Simulation summary

r2SCAN gives S segregated at the Σ5 (310)[001] symmetric tilt grain boundary in fcc Rh (solute in its most stable interstitial site, area per solute 0.91 nm²) (remark: this method missed its lab check) a segregation energy from a substitutional site in bulk Rh (negative if bound) of -1.84 eV.
RPBE predicts that interfacial Al in the Rh(111)/N-TiN(111) coincidence interface (N-terminated TiN) (solute coverage 1 atom per 1.00 nm², 16:13 coincidence cell, 13.9° rotation, TiN strained -0.4% and -0.4%) (remark: not checked against measurements; an idealized interface, with no sites tried inside the TiN) has a segregation energy from a substitutional site in bulk Rh (negative if bound) (most stable site) of -0.21 eV.
RPBE predicts that Si impurity at the coincidence-matched Rh(111)/Ta(110) (bcc) heterointerface (1 solute per 0.75 nm², 6:5 surface unit cell match, twist angle 19.5°, Ta strain -0.4% and -2.4%) (remark: not checked against measurements; an idealized interface, with no sites tried inside the Ta) has a segregation energy from a substitutional site in bulk Rh (negative if bound) (most stable site) of -0.08 eV.
r2SCAN gives interfacial Mo in the Rh(111)/Si3N4(0001) coincidence interface (beta polymorph of Si3N4) (substitutional on Rh (0.8 Å from the interface plane, one solute per 1.56 nm²), 25:3 commensurate cells, misorientation 30°, Si3N4 strains 2% and 2%) (remark: not checked against measurements; an idealized interface, with no sites tried inside the Si3N4) a segregation energy from a substitutional site in bulk Rh (negative if bound) of -0.07 eV.